We ran rev-vdW-DF2 on a two-dimensional structure of VCrCl6 (R3) (1 layer) and found that its net magnetic moment μ is 0.6 μB/atom.

We ran PBE+D3(BJ) on a two-dimensional structure of Hf2VSe6 (C2/m) (2 layers) and found that its net magnetic moment μ is 0.1 μB/atom.

We ran r2SCAN meta-GGA on the (001) surface of TiV3O8 (Immm) (9.8 Å film) and found that its net magnetic moment μ is 0.2 μB/atom.

When the (101) face of CuAl2-type CrSb2 (6.5 Å film) is calculated with r2SCAN meta-GGA, the net magnetic moment μ is 1.1 μB/atom.

When the (010) face of MnCoP (Pnma) (6.8 Å film) is calculated with PW91, the net magnetic moment μ is 0.9 μB/atom.

We ran GGA-PBE on the (110) face of B2 CoFe (Pm-3m) (10.0 Å film) and found that its net magnetic moment μ is 2.2 μB/atom.

When Sn2FeTaO6 (Fm-3m) is calculated with GGA-PBEsol (remark: not the ground state), the net magnetic moment μ is 0.5 μB/atom.

We ran DFT-LDA on a sheet of MnBi2P2I2 (R-3m) (1 layer) and found that its net magnetic moment μ is 0.7 μB/atom.

We ran rev-vdW-DF2 on VHfZrNbO8 (I-4) and found that its net magnetic moment μ is 0.2 μB/atom.

We ran r2SCAN meta-GGA on a (110) film of FeAl (about 8 Å thick) and found that its net magnetic moment μ is 1.1 μB/atom.

When the (001) surface of CoPd (C2/m) (17.5 Å film) is calculated with r2SCAN meta-GGA, the net magnetic moment μ is 1.2 μB/atom.

When TiAg3 (Pm-3m) is calculated with LDA (VWN), the net magnetic moment μ is 0.5 μB/atom.

When the (001) face of FeB (Pnma) (7.9 Å film) is calculated with GGA-PBEsol, the net magnetic moment μ is 0.8 μB/atom.

We ran PBE+D3(BJ) on a two-dimensional structure of HfVS4 (P2/c) (1 layer) and found that its net magnetic moment μ is 0.2 μB/atom.

When Eu2SeS (P4/mmm) is calculated with PW91, the net magnetic moment μ is 3.5 μB/atom.

When TiCoNiAl (P4mm) is calculated with GGA-PBE, the net magnetic moment μ is 0.2 μB/atom.

When the (100) face of Co3Pd (Imm2) (6.4 Å film) is calculated with GGA-PBEsol, the net magnetic moment μ is 1.5 μB/atom.

We ran GGA-PBE on the (010) face of MnFeCo2 (Imm2) (8.0 Å film) and found that its net magnetic moment μ is 2.3 μB/atom.

We ran GGA-PBEsol on the (010) face of CoNiB (Ima2) (4.9 Å film) and found that its net magnetic moment μ is 0.2 μB/atom.

When NiAs-type CrTe is calculated with DFT-LDA, the net magnetic moment μ is 1.7 μB/atom. In experiments on it, the saturation moment per atom is 1.23 μB (NiAs type).

When a sheet of Cr2ICl2Br3 is calculated with DFT-LDA, the net magnetic moment μ is 0.8 μB/atom.

We ran GGA-PBE on the (0001) face of Fe4CoNi2 (R-3m) (5.7 Å film) and found that its net magnetic moment μ is 2.1 μB/atom.

We ran GGA-PBEsol on a film, in (001) orientation, of Fe (about 10 Å thick, with Ru for the outermost Fe) and found that its net magnetic moment μ is 1.8 μB/atom.

We ran PBE+D3(BJ) on a two-dimensional structure of VSn3S8 (P-3m1) (2 layers) and found that its net magnetic moment μ is 0.1 μB/atom.